Simulation summary

Within optB88-vdW//r2SCAN+rVV10, the reaction C6H5FN* + H* → FC6H4NH2 at a full inhibitor layer of FC6H4NH2 (bound by FC6H4NH2 + OH* → C6H5NF* + H2O; 3.3 per nm²) on amorphous HfO2 with 6.7 OH per nm² (1.19 nm² cell) (remark: r2SCAN+rVV10 missed its lab check on layers' densities and losses; one patch of a glass that a learned potential made) is found to have an activation barrier of 1.04 eV, a reaction energy (to the adsorbed products) of 0.55 eV, a reaction energy (to the separated products) of 1.61 eV and a desorption energy of the gaseous product of 1.07 eV.
Within optB88-vdW//r2SCAN+rVV10, the reaction LaCp3 → C15H14La* + H* (by C-H scission, on the surface's metal atoms; LaCp3 = tris(cyclopentadienyl)lanthanum) at a full inhibitor layer of aniline (bound by aniline → C6H6N* + ½ H2; 4.5 per nm²) on clean TiN (100) facet (1.78 nm² cell) (remark: not checked against measurements; its electronic state is in doubt; other bonds change too) is found to have an activation barrier (from the adsorbed state) of 3.09 eV.